Relaxed structures from a DFT study of HCl adsorbed on Al/Sc-terminated Al3Sc(111) precovered with 8.6 Cl per nm²

They can include metastable forms and reference structures, such as a clean host or a free molecule. Learned potentials proposed many of the starting structures, and made any amorphous part.

A slab (Al48Cl11HSc16), relaxed in rev-vdW-DF2 with the first 32 atoms held:
76
Lattice="11.5808 0 0 -5.7904 10.0292 0 0 0 25" pbc="T T F"
Sc 0 0 6
Al 2.895 0 6
Sc 5.79 0 6
Al 8.686 0 6
Al -1.448 2.507 6
Al 1.448 2.507 6
Al 4.343 2.507 6
Al 7.238 2.507 6
Sc -2.895 5.015 6
Al 0 5.015 6
Sc 2.895 5.015 6
Al 5.79 5.015 6
Al -4.343 7.522 6
Al -1.448 7.522 6
Al 1.448 7.522 6
Al 4.343 7.522 6
Al 1.448 0.836 8.364
Al 4.343 0.836 8.364
Al 7.238 0.836 8.364
Al 10.133 0.836 8.364
Sc 0 3.343 8.364
Al 2.895 3.343 8.364
Sc 5.79 3.343 8.364
Al 8.686 3.343 8.364
Al -1.448 5.85 8.364
Al 1.448 5.85 8.364
Al 4.343 5.85 8.364
Al 7.238 5.85 8.364
Sc -2.895 8.358 8.364
Al 0 8.358 8.364
Sc 2.895 8.358 8.364
Al 5.79 8.358 8.364
Sc 2.895 1.659 10.721
Al 1.479 4.173 10.667
Al 4.339 4.187 10.704
Al 7.288 4.187 10.744
Al -2.924 6.635 10.746
Sc -0.009 6.672 10.744
Al 2.864 6.673 10.668
Al -4.388 9.223 10.736
Al -1.395 9.189 10.72
Al 5.766 1.637 10.756
Al -0.004 1.659 10.776
Sc 8.678 1.68 10.767
Al -1.435 4.205 10.779
Sc 5.756 6.687 10.781
Al 1.437 9.192 10.777
Al 4.357 9.191 10.758
Al -1.373 2.522 13.017
Al 7.171 2.595 13.006
Al 1.46 2.652 12.98
Al 5.739 4.947 12.995
Al 1.536 7.439 12.999
Al -4.294 7.521 13.015
Al -1.5 7.591 12.98
Al -2.94 9.943 12.972
Al 2.841 9.991 13.011
Al 4.319 2.502 13.051
Al 0.08 4.982 13.146
Sc 2.911 5.02 13.063
Al 4.223 7.585 13.076
Sc 5.767 0.002 13.27
Sc 11.565 0.016 13.269
Sc -2.863 5.027 13.298
Cl 1.901 0.22 15.017
Cl 4.521 5.112 15.007
Cl -0.792 8.29 15.034
Cl 7.684 0.03 15.052
Cl 4.779 1.657 15.118
Cl 10.583 1.659 15.06
Cl 7.733 3.367 15.066
Cl -0.969 5.063 15.146
Cl 7.666 6.645 15.071
Cl 4.893 8.394 15.087
H 2.906 2.797 16.568
Cl 1.857 3.536 16.765
